compound  space group  case  method  remark  result
perovskite-type SrTiO3 in which barium replaces 3 of the strontium atoms in 4 formula units  -  lowest arrangement found, (111) film at -2% biaxial strain, space group Pm  DFT (PBEsol)  not checked against measurements; for one orientation of the dopants  strain energy relative to the unstrained cell 50.4 meV per formula unit; average biaxial stress (+ tensile, − compressive) -7.1 GPa
2H-AlN  -  carbon–hydrogen complex (C_N–H_i), charge -1, spin 1/2, about Cs symmetry  PBEsol on HSE06 geometries  this charge is never the stable one  total net spin on aluminum atoms 0.20 electrons; total net spin on carbon atoms 0.22 electrons; total net spin on hydrogen atoms 0.37 electrons; total net spin on nitrogen atoms 0.20 electrons
zinc-blende GeSi  F-43m  Se on Ge's site, ordered model, charge +2, no free-carrier scattering, 1e20 defects/cm³  HSE06 (partly with r2SCAN force constants) + T-matrix and Boltzmann transport  the same calculation in r2SCAN missed its lab check on dopants that give free carriers; from a small supercell, whose images affect the defect strongly; the real, disordered material conducts heat much less well  average rate of phonon scattering by defects at 0.5 THz 0.0038 ns⁻¹; average rate of phonon scattering by defects at 1 THz 0.064 ns⁻¹; average rate of phonon scattering by defects at 1.5 THz 0.34 ns⁻¹; average rate of phonon scattering by defects at 2 THz 1.2 ns⁻¹; average rate of phonon scattering by defects at 3 THz 14 ns⁻¹; average rate of phonon scattering by defects at 4 THz 11 ns⁻¹
H-covered Si(110) with one adatom bound to each topmost Si  -  etch step (*Si)(*SiH)2SiCl + H2O(g) → (*Si)(*SiH)SiCl(OH) + *SiH2 (H2O breaking the Si-Si chain bond), 1.25 nm² cell  r2SCAN+rVV10  not checked against measurements  E_ads of the reactant (negative if bound) -0.19 eV; ΔE_rxn from isolated reactants to product 0.54 eV
amorphous phase of In-Ga-Zn-O with 5:1:6 cation stoichiometry  -  O atom (bonded to 2 In, 1 Ga and 1 Zn; 2.59 Å from the defect) at an O vacancy (charge 0; the missing O was bonded to 1 In, 1 Ga and 2 Zn; nearest metals Ga at 1.7 Å, In at 1.8 Å, Zn at 1.9 Å, Zn at 2.8 Å and Zn at 2.9 Å)  r2SCAN meta-GGA  such values missed their lab check; a learned potential made the glass  ¹⁷O C_Q -2.00 MHz; η (EFG) 0.35
gas-phase reaction e + CuCl(OH2) → Cu(OH2) + Cl⁺ + 2e  -  -  CCSD(T)//ωB97X-D3(BJ)  not checked against measurements  thermochemical threshold at 0 K 17.73 eV
amorphous phase of In-Ga-Zn-O with 5:1:3 cation stoichiometry  -  Zn atom (bonded to 4 O at 1.91 to 2.07 Å), defect-free, quenched sample 4  LAK on r2SCAN geometries  such values missed their lab check; a learned potential made the glass  ⁶⁷Zn quadrupole coupling constant (C_Q) 18.1 MHz
gaseous CH2SH  -  name: sulfanylmethyl radical  ωB97M-V//ωB97X-D3(BJ)  not checked against measurements  vertical ionisation energy (VIE) 7.60 eV; first VDE of the corresponding monoanion 1.28 eV
amorphous In-Zn mixed oxide with a molar In-to-Zn ratio of 2:1  -  O atom (bonded to 2 In and 1 Zn at 1.90 to 2.15 Å), defect-free, quenched sample 2  r2SCAN with semicore states  such values missed their lab check; a learned potential made the glass  ¹⁷O C_Q 4.81 MHz
MoF2 on Mo(110)  -  -  rev-vdW-DF2  -  shortest Mo(adsorbate)–Mo(surface) bond length 2.46 angstrom; shortest F–Mo bond length between adsorbate and surface 2.21 angstrom; Mo–F bond length in the adsorbate 2.00 angstrom
single gas-phase pair of neutral Al and Mo atoms  -  lowest electronic state found  scalar-relativistic r2SCAN  -  highest occupied molecular orbital energy at a separation of 1.8 Å -3.92 eV; highest occupied molecular orbital energy at a separation of 2 Å -4.30 eV; highest occupied molecular orbital energy at a separation of 2.2 Å -3.89 eV; highest occupied molecular orbital energy at a separation of 2.4 Å -3.63 eV
Σ37 (743)[-111] symmetric tilt grain boundary in bcc Ta  -  -  RPBE  not checked against measurements; the work of separation may be too high; may not be converged; may depend on the cell's size  interfacial work of separation 4.30 J/m²